We ran r²SCAN on a Sn6In6CdCs6(10-11) slab [R-3, No. 148] and found that its surface energy is 0.17 J m⁻².
We ran GGA-PBEsol on a ZnSc3N(310) slab [Pm-3m, No. 221] and found that its surface energy is 1.75 J m⁻².
When an AlCu2BSe4(103) slab [I-4, No. 82] is calculated with r²SCAN, the surface energy is 0.52 J m⁻².
When an Al3Os5(104) slab [P4/mmm, No. 123] is calculated with r²SCAN, the surface energy is 2.16 J m⁻².
When a MnZrF6·5H2O(11-1) slab [C2, No. 5] is calculated with r2SCAN+U+rVV10, the surface energy is 0.34 J m⁻².
We ran r2SCAN+rVV10 on a lead disulfide(10-1) slab [C2/c, No. 15] and found that its surface energy is 0.33 J m⁻².
When a Ta3MgN4(01-13) slab [P-3m1, No. 164] is calculated with r²SCAN, the surface energy is 1.88 J m⁻².
We ran r2SCAN+rVV10 on a Pt2Te3(0001) slab [R-3m, No. 166] and found that its surface energy is 0.25 J m⁻².
When an Ag9Ba(10-13) slab [P-31m, No. 162] is calculated with r²SCAN, the surface energy is 0.78 J m⁻².
When a distrontium stannate(22-41) slab [P-62m, No. 189] is calculated with r²SCAN (remark: may be polar), the surface energy is 1.19 J m⁻².
When a Nb6Ta2B(061) slab [Cmcm, No. 63] is calculated with r²SCAN, the surface energy is 2.64 J m⁻².
When a Ga4Mg7Ba2Cs2F24(100) slab [Fd-3m, No. 227] is calculated with r²SCAN, the surface energy is 0.41 J m⁻².